Crystal; Symmetry; Case; Theory; Remark; Result
4H-SiC; -; F–Al complex (F_i–Al_Si), in its lowest form at each charge; r2SCAN; "the pair may not be bound; not checked against measurements"; "P_min (q = -2, EF at VBM), lowest principal value of the elastic dipole tensor Pij (P > 0 for expansion) 14.1 eV; intermediate principal value of the elastic dipole tensor (positive = expansive) for charge state -2, Fermi level at the VBM 15.1 eV; P_max(q = -2, EF = E_VBM), largest eigenvalue of the elastic dipole tensor (positive = expansion) 24.6 eV"
Na adatom on a free-standing 1H-WSe2 monolayer with a nearest-neighbour Se divacancy in the top layer; -; where it lands from above; r2SCAN+rVV10; -; d_min(Na–Se) 3.19 angstrom
ordered ZnSe0.25S0.75; P-43m; F-on-Se substitution (F_Se), an ordered alloy; r2SCAN; -; "minimum F–Zn interatomic distance in charge state +1 2.07 angstrom; displacement of F from the lattice site in charge state +1 0.44 angstrom; minimum F–Zn interatomic distance in charge state -1 1.97 angstrom; displacement of F from the lattice site in charge state -1 1.09 angstrom"
α-quartz SiO2; -; C–C complex (C_Si–C_O), in its lowest form at each charge; HSE06; "depends on the cell's size; not checked against measurements"; "pressure derivative of the (+1/0) level position above the valence-band maximum 100 meV/GPa; shift per unit pressure of the (+1/0) trap depth measured from the conduction band edge, EC − ET 5 meV/GPa"
ordered Hf0.5Zr0.5O2; Pc; H–Al complex (H_i–Al_Zr), net spin 1 μB at charge +1 and 0 μB at charge 0; r2SCAN + one-dimensional multiphonon theory with HSE06 coupling; "the same atoms are lower as another defect; one charge would lose its carrier to a band; the host also self-traps holes; from an extrapolated curve; such values missed their lab check badly, and real capture can be far faster"; direct multiphonon hole capture cross-section at 300 K, charge state 0 5.4e-21 cm²
gaseous Fe(CO)4(NCMe); -; name: (acetonitrile)tetracarbonyliron; binary-encounter-Bethe (BEB) theory on G0W0 levels//ωB97X-D3(BJ); not checked against measurements; "electron collisional ionisation rate coefficient in a Maxwellian plasma with kT_e = 2 eV 8.8e-16 m³/s; electron collisional ionisation rate coefficient in a Maxwellian plasma with kT_e = 3 eV 4.9e-15 m³/s; electron collisional ionisation rate coefficient in a Maxwellian plasma with kT_e = 5 eV 2.7e-14 m³/s; electron collisional ionisation rate coefficient in a Maxwellian plasma with kT_e = 10 eV 1.4e-13 m³/s"
wurtzite GaN; -; H–Mn complex (H_i–Mn_Ga), charge +1, spin 2, about Cs symmetry, nucleus: Ga with 4 N at 1.94 to 1.97 Å, 3.34 Å from the atom with the most spin, mean of 2 alike; r2SCAN on HSE06 geometries; -; "⁶⁹Ga quadrupole coupling constant 6.86 MHz; net unpaired spin inside the atomic Voronoi polyhedron 0.011 electrons"
bare Al(111); -; ordered monolayer of the phosphonic acid C2H7O3P (R-PO(OH)2 → RPO3H* + ½ H2, R = ethyl), 4.84 molecules per nm², 1 per cell; BEEF-vdW on rev-vdW-DF2 geometries; "this kind of calculation missed its lab check; such changes were mostly too negative; a thicker slab binds a little more weakly"; work-function modification Δϕ due to the coating -2.06 eV
alpha-Al2O3; R-3c; Ga–Cl complex (Ga_Al–Cl_O), charge +2, spin 1/2, about C1 symmetry, nucleus: O with 3 Al at 1.87 to 2.04 Å and 1 Ga at 2.11 Å, 2.64 Å from the atom with the most spin; HSE06; -; "smallest-magnitude principal value of the ¹⁷O hyperfine tensor 1.06 MHz; ¹⁷O A-tensor eigenvalue of intermediate magnitude 1.13 MHz; ¹⁷O HFC principal value Aii (greatest in magnitude) -13.8 MHz; core-polarization contribution to the ¹⁷O isotropic hyperfine coupling constant 3.88 MHz"
Cu; Fm-3m; (100) cleavage with Mo replacing Cu atoms at the fracture plane, 3.92 Mo per nm² or 1 per 4 primitive cells of the plane, neutral cell, cut between atomic planes 1.79 Å apart; PBEsol on rescaled r2SCAN geometries; "not checked against measurements; may be of another magnetic state"; "change in rigid work of separation per Mo atom relative to the pure crystal 0.69 eV; maximum traction under rigid separation (estimated at the r2SCAN peak-traction opening) 27.2 GPa; peak traction change Δσ_max/σ_max,0 relative to the pure crystal (estimated at the r²SCAN peak opening) 9.0 %"
β-Ga2O3; C2/m; Ca on Ga's site next to interstitial H, on the Ga site with 6 O neighbours at a mean 2.00 Å, net spin 1 μB at charge +1 and 0 μB at charge 0; HSE06; "from an extrapolated curve; such values missed their lab check"; "lattice relaxation energy in charge state +1, starting from the relaxed structure of charge state 0 0.93 eV; Huang-Rhys parameter for charge state +1, from the relaxed geometry of charge state 0 26"
reaction Ti(CH3CH(CH3)O)4(g) + 3 [Al(CH3)2Cl]2(g) → Al3Ti(s) + 3 Al(CH3)Cl2(g) + 4 CH3CHCH2(g) + 5/3 CH3CCH(g) + 4 CO(g) + 73/6 H2(g); -; -; RPBE//rev-vdW-DF2; this method missed its lab check, putting depositions too far uphill; "reaction energy from total electronic energies 20.02 eV; ΔG at 200 °C with each gas at 1 bar 3.70 eV; ΔG at 300 °C with each gas at 1 bar 0.91 eV; ΔG at 400 °C with each gas at 1 bar -1.89 eV"
monoclinic HfO2; P21/c; In on Hf's site next to Nb on Hf's site, charge +1, spin 1/2, about C1 symmetry, nucleus: Nb with 7 O at 1.88 to 2.26 Å, part of the defect, 3.75 Å from the atom with the most spin; r2SCAN on HSE06 geometries; "transition-metal guests' couplings missed their lab check; in a test radical the isotropic part was over 25% off the all-electron value"; "isotropic HFCC of niobium-93 -1.00 MHz; axial part (A∥ − A_iso)/2 of the niobium-93 hyperfine tensor 0.11 MHz"
aqueous deprotonation with ligand loss [Y(C2H6O7P2)(H2O)7]⁺ → [Y(C2H5O7P2)(H2O)6] + H2O + H⁺; -; ligand, in any protonation state: 1-hydroxyethane-1,1-diphosphonate; LC-ωPBE-D3(BJ)/SMD//B3LYP-D4 with no outer waters and a literature proton hydration energy; "the same calculation in ωB97M-V/SMD missed its lab check; the method's mean absolute error on like measurements is 4.1 log units"; −log₁₀ Ka (T = 25 °C) 4.1
O loss from WOCl4* to form WCl4* and O* on the Si-terminated (112) facet of tetragonal-phase WSi2 already carrying 14.5 Si adatoms per nm²; -; 1.24 nm² cell; r2SCAN+rVV10//rev-vdW-DF2; "the same calculation in rev-vdW-DF2 missed its lab check on clean surfaces' barriers; the barrier may be too high, as the path starts above the reactants' lowest state; the saddle has no imaginary mode on a rigid slab; the search may have missed a lower arrangement of the layer; further bonds break past the saddle"; ETS − E(gas-phase reactant) -1.65 eV
Al6Re; Cmcm; interstitial O next to a vacancy of Al, vacancy on the 8g Al site, in a hole beside the vacant site; RPBE; not checked against measurements; "defect formation energy relative to the lowest-energy O site at the Al-rich limit where a native defect becomes spontaneous 2.24 eV; defect formation energy relative to the lowest-energy O site at the Re-rich limit where a native defect becomes spontaneous 1.82 eV; E_f − E_f,min for O sites at mid-range chemical potentials 2.03 eV"
the gas-phase ligand exchange Ru(CH3)Cp(CO)2 + Al(CH3)3 → Ru(CH3)2(CO)2 + Al(CH3)2Cp; -; -; r2SCAN-D4//ωB97X-D3(BJ); not checked against measurements; enthalpy change from reactants to products at 298 K 191.5 kJ/mol
In-Ga-Zn oxide (amorphous, 1:4:1 metal atomic ratio); -; "O atom (bonded to 2 Ga and 2 Zn; 2.93 Å from the defect) at interstitial H (charge +1; as a hydroxyl; nearest metals Zn at 2.5 Å, Ga at 2.5 Å, Ga at 2.6 Å, Zn at 2.6 Å and Ga at 2.7 Å)"; LAK on r2SCAN geometries; "such values missed their lab check; a learned potential made the glass"; ¹⁷O quadrupole coupling constant (C_Q) 3.03 MHz
cyclo[CH(SiI2)CHCHCHCH] adsorbed on Si-terminated Mo5Si3(110); -; -; rev-vdW-DF2; some starts fell apart, so it may be short-lived; "closest Si(ads)–Mo(surf) contact 2.49 angstrom; minimum Si(ads)-Si(surf) bond distance 2.85 angstrom; closest I(ads)–Mo(surf) contact 2.92 angstrom; closest C(ads)–Si(surf) contact 1.93 angstrom; r_max(I–Si), adsorbate-internal bonds 2.65 angstrom; Si–C bond distance in the adsorbate 1.95 angstrom"
aqueous [GeF(OH)2]⁻; -; trigonal pyramidal, singlet; ωB97M-V/SMD//B3LYP-D4 with 12 explicit outer waters; -; total IAO charge of the explicit outer hydration shell -0.35 e
the reaction CH3OH* → CH3* + OH* on Rh(111) precovered with 3.0 CH2CHCH2 per nm²; -; 1.01 nm² cell; RPBE//rev-vdW-DF2; not checked against measurements; reaction energy at infinite separation of the adsorbed species 0.45 eV
2H-AlN; -; Pt-on-Al substitution (Pt_Al), charge 0, spin 3/2, about C3v symmetry, nucleus: Al with 4 N at 1.87 to 1.89 Å, 3.1 Å from the atom with the most spin, mean of 3 alike; HSE06; the isotropic part lacks core polarization; "²⁷Al Fermi contact coupling A_iso 0.67 MHz; ²⁷Al anisotropic hyperfine constant b (A∥ = a + 2b) 0.48 MHz"
gallium on the arsenic site near the Al2O3/In0.5Ga0.5As(110) interface; -; 5.1 Å into the In0.5Ga0.5As from interface 1, the upper (110) face of In0.5Ga0.5As against Al2O3, at a site bonded to 2 Ga + 2 In; HSE06; "one site in one model; one charge is only metastable; this method missed its lab check; includes rebonding"; "vertical trap level above EV of In0.5Ga0.5As, charge state +1 → 0 0.23 eV; reorganization energy in the final charge state, q = +1 → 0 0.33 eV; configuration coordinate displacement ΔQ for the +1/0 transition 9.8 amu^½ Å"
reaction HfH(Cp)* → HfH* + (Cp)* on Hf/N-terminated HfN(100); -; -; harmonic transition-state theory on r2SCAN+rVV10//rev-vdW-DF2; the same calculation in rev-vdW-DF2 missed its lab check on barriers; "base-10 logarithm of the forward reaction rate constant in s⁻¹ at 200 °C -7.6; base-10 logarithm of the forward reaction rate constant in s⁻¹ at 300 °C -4.0; base-10 logarithm of the forward reaction rate constant in s⁻¹ at 400 °C -1.4; log10 of the backward rate constant in site⁻¹ s⁻¹ at 300 °C and unit coverages 5.8"
the reaction SiH3N(CH3)2* → N(CH3)2* + SiH3* on Si-terminated TaSi2(10-12) precovered with 6.5 I per nm²; -; 1.53 nm² cell; optB88-vdW//rev-vdW-DF2; "the same calculation in rev-vdW-DF2 missed its lab check on clean surfaces' barriers; the surface itself rearranges; the layer rearranges into a higher form than its reference, and a lower one may exist; the search may have missed a lower arrangement of the layer; it binds differently on the clean surface"; coverage-induced shift of the transition-state energy from its clean-surface value, both relative to the gas phase 3.79 eV
La2O3; P-3m1; A-type structure, in tension along [2-1-10], other stresses relaxed; r2SCAN; past the first instability in r2SCAN; "transverse strain along [01-10] at 7.5% tensile strain -3.6 %; transverse strain along [01-10] at 10% tensile strain -4.4 %; transverse strain along [01-10] at 12.5% tensile strain -5.1 %; transverse strain along [01-10] at 15% tensile strain -5.6 %; transverse strain along [01-10] at 17.5% tensile strain -6.1 %; transverse strain along [01-10] at 20% tensile strain -6.5 %"
splitting of MoO(OH)I2* into co-products MoOI2* and OH* on the (111) face of molybdenum; -; -; harmonic transition-state theory on r2SCAN+rVV10//rev-vdW-DF2; "the same calculation in rev-vdW-DF2 missed its lab check on barriers; a bond is so stretched that an adsorbate may be little more than its pieces"; log10 of the backward rate constant in site⁻¹ s⁻¹ at 300 °C and unit coverages 10.8
extra Sr atom in PSG with P:Si = 1:8; -; charge +2, mean over cells; PBEsol on r2SCAN geometries; "not checked against measurements; the glass is a bond-switching model"; migration energy barrier to a distance of 10 Å, referenced to the lowest site 1.83 eV
aqueous [Ir(CH3N5)(OH)(H2O)4]²⁺; -; "octahedral, singlet, ligand bound by 1 ring N, protonated at ring N; ligand, in any protonation state: 5-aminotetrazolate"; B3LYP-D4/C-PCM with no outer waters; -; maximum harmonic frequency ω_max 3768 cm^-1
fourth transition state in the aqueous cleavage of the Si-O bond of SiF3-OHf(OH)3 (a cluster model of a silicate of Hf) by OH⁻; -; "3 further explicit waters, etchant at 1 mol/L, associative path; at this point: Si-O breaks"; ωB97M-V/SMD//B3LYP-D4; -; "Wiberg bond order between the central Si and the leaving O 0.06; net atomic charge of the silicon centre from intrinsic atomic orbitals 1.99 e; IAO partial charge of the leaving oxygen atom -0.90 e"
Ge(100)-(2×1), with one Cl on each dimer atom; -; one impact of a neutral 25 eV Ar atom, incident along the normal, on a line that passes 0.71 Å from Ge 2.6 Å below the top and 1.29 Å from Ge 4.0 Å below the top, slab at 0 K, depths below the host's highest atom, negative above it; r2SCAN molecular dynamics; one trajectory, not a mean; "depth of the projectile at t = 1.2 fs -4.85 angstrom; depth of the projectile at t = 7.1 fs -4.20 angstrom; depth of the projectile at t = 13 fs -3.55 angstrom; depth of the projectile at t = 19 fs -2.90 angstrom; depth of the projectile at t = 25.2 fs -2.25 angstrom; depth of the projectile at t = 31.4 fs -1.61 angstrom"
outward diffusion of N at the Al/Ru-terminated RuAl(110) surface; -; the most weakly bound atom of an adsorbed layer of 5.3 N atoms/nm² (4 per cell), with the others left on the surface, from its most stable site up to 2.15 Å deep to that on the surface; r2SCAN+rVV10 on rescaled rev-vdW-DF2 geometries; "not checked against measurements; the slab may have a lower magnetic state"; overall energy barrier without zero-point correction 0.55 eV